[DFT (r2SCAN)] C4H4CuIN2S (P-1): Eg (r2SCAN, no SOC) = 0.88 eV